First-principles data

r2SCAN on HSE06 geometries run on w-AlN, (V_N + Be_Al) complex, charge +1, spin 1/2, about Cs symmetry, nucleus: Be with 3 N at 1.70 Å, part of the defect, 3.61 Å from the atom with the most spin finished: isotropic part of the beryllium-9 hyperfine coupling tensor = 1.16 MHz, axial hyperfine constant (A∥ − a_iso)/2 of the ⁹Be nucleus = -0.40 MHz, ⁹Be nuclear quadrupolar coupling constant C_Q = 2.04 MHz, local spin population from Voronoi analysis = 0.046 electrons
PBEsol on HSE06 geometries run on 4H-SiC, Be_Si, 4H polytype, charge -1, spin 1/2, on the hexagonal site of Si, about Cs symmetry, nucleus: Be with 3 C at 1.82 to 1.83 Å, part of the defect, 2.29 Å from the atom with the most spin finished: isotropic part of the beryllium-9 hyperfine coupling tensor = -0.90 MHz, axial hyperfine constant (A∥ − a_iso)/2 of the ⁹Be nucleus = -1.05 MHz, ⁹Be nuclear quadrupolar coupling constant C_Q = 1.51 MHz, local spin population from Voronoi analysis = 0.049 electrons
r2SCAN on HSE06 geometries run on diamond (C), Be_C, charge -1, spin 1/2, about C3v symmetry, nucleus: Be with 4 C at 1.63 to 1.79 Å, part of the defect, 1.79 Å from the atom with the most spin finished: isotropic part of the beryllium-9 hyperfine coupling tensor = 0.96 MHz, axial hyperfine constant (A∥ − a_iso)/2 of the ⁹Be nucleus = -3.37 MHz, ⁹Be nuclear quadrupolar coupling constant C_Q = 1.88 MHz, local spin population from Voronoi analysis = 0.101 electrons